Calculated properties

Crystal; System; Functional; Remark; Result
glassy HfAl2O5; one Kr atom, at one cell's bottleneck, in a ring of 4 Al, 1 Hf and 5 O atoms, centred 1 Å from the nearest atom of the undisturbed glass, closest contact Kr to O 2.55 Å; r²SCAN+rVV10; "not checked against measurements; a learned potential made the glass; bonds of the glass change; one of the path's saddles is unconfirmed, so the barrier may be too low; a lower path may be missing; counted from a lower form of the glass"; diffusion barrier (highest point on the lowest-barrier path through the glass, relative to the lowest-energy site) 4.05 eV
glassy MgAl2O4; one N2 molecule; r²SCAN+rVV10; "not checked against measurements; a learned potential made the glass; in some cells a lower path may be missing, or the gas is partly an ion, which semilocal DFT favours, or what the saddle joins is unconfirmed, or the top is approximate, as no saddle converged"; "energy barrier for diffusion along the easiest path through the glass (highest point minus lowest-energy site, median of 5 supercells) 2.93 eV; activation energy for diffusion with ZPE correction (peak of the most favourable route through the glass, measured from the lowest-energy site, median across 5 cells) 2.90 eV"